- gas-phase dissociative electron attachment e⁻ + ZrCpCl3 → ZrCl3⁻ + Cp: ωB97M-V//ωB97X-D3(BJ) (remark: not checked against measurements; a ground state's spin is unsure) E_th (thermochemical, 0 K) 2.81 eV
- bare TiN(100), tetrakis(dimethylamido)molybdenum adsorbed on a full inhibitor layer of butanethiol (bound by BuSH → C4H9S* + ½ H2; 5.6 per nm²), less one molecule per cell,, 1.78 nm² cell, gas at 10 Pa: transition-state theory on optB88-vdW//r2SCAN+rVV10 (remark: not checked against measurements; its electronic state is in doubt; the reference layer relaxed to a lower form; with estimated vibrations) log10(equilibrium coverage) of the molecularly adsorbed species at 250 °C, as a fraction of sites and with reactions neglected -6.4
- MoBr4 adsorbed on Mo(110) already carrying 23.2 B adatoms per square nanometre, in-plane cell area 1.12 nm²: RPBE//rev-vdW-DF2 (remark: the same calculation in rev-vdW-DF2 missed its lab check on clean surfaces) adsorption energy E_ads (negative = bound) 0.41 eV
- Ti2CdC (space group P6_3/mmc, No. 194), r2SCAN-relaxed structure: r2SCAN + Boltzmann transport with a constant mean free path (remark: not checked against measurements) three-axis-averaged transverse orbital Δρ/ρ(0) at Bℓ = 100 T nm (ℓ the mean free path) 1.1 %, three-axis-averaged transverse orbital Δρ/ρ(0) at Bℓ = 1000 T nm (ℓ the mean free path) 45 %, longitudinal orbital MR (three-axis average, field × mean free path = 100 T nm) 0.54 %, longitudinal orbital MR (three-axis average, field × mean free path = 1000 T nm) 9.6 %